First-principles data

Compound	System	Functional	Remark	Result
amorphous In-Ga-Zn oxide (In:Ga:Zn = 3:2:1)	In atom (neighbours O at 2.06, 2.06, 2.14, 2.25 and 2.26 Å; nearest metal Ga at 2.89 Å; 2.01 Å from the defect) at an O vacancy with one H 3.4 Å away (charge 0; as H on metal; the missing O was bonded to 2 In and 2 Ga; the metals nearest to the vacant site are Ga at 1.9 Å, In at 2.0 Å, Zn at 2.2 Å, Ga at 2.9 Å and Zn at 3.7 Å)	HSE06 on r2SCAN geometries	not checked against measurements; a learned potential made the glass; this method's Ga and In couplings were 30 to 70% too small in two measured radicals; the isotropic part lacks core polarization; this form is never the stable one in HSE06	isotropic hyperfine interaction with the indium-115 nucleus 398 MHz; smallest-magnitude eigenvalue of the In-115 hyperfine matrix 372 MHz; ¹¹⁵In HFCC (intermediate-magnitude principal component) 376 MHz; principal hyperfine parameter Aii of ¹¹⁵In (largest in magnitude) 446 MHz
an O vacancy with added S near the interface of amorphous SiO2 on amorphous InGaZnO4	6.4 Å into the amorphous InGaZnO4 from interface 1	HSE	one site in one model; this method missed its lab check	a_iso (33S, atom with the most spin, q = +3) 50.9 MHz
transition state in the aqueous cleavage of the Sn-O bond of SnF3-OSi(OH)3 (a cluster model of a silicate of Sn) by OH⁻	3 further explicit waters, etchant at 1 mol/L, hydrolysis; at this point: Sn-O breaks	B3LYP-D4/C-PCM	-	interatomic distance r(Sn-O) for the bond to the departing group 3.465 Å; imaginary frequency magnitude 52 cm^-1
(-111)-oriented monoclinic ZrO2 after surface hydroxylation (4.5 × 10¹⁴ OH/cm² in bridging sites)	Ti atom (in Cl3Ti; bonded to 3 Cl, and to 2 O of the surface) of the adsorbed product of the step O-H* + TiCl4 → O-TiCl3* + HCl, θ = 0.75 nm⁻²	HSE06 ΔSCF on r2SCAN+rVV10 geometries	not checked against measurements; the product may have lower forms; less sure, as electrons probably drifted into a level that the hole pulls down; less sure for a transition metal in a compound	ΔBE(Ti 2p3/2) vs. gas-phase TiCl4 (reference Ti bonded to 4 Cl) -2.76 eV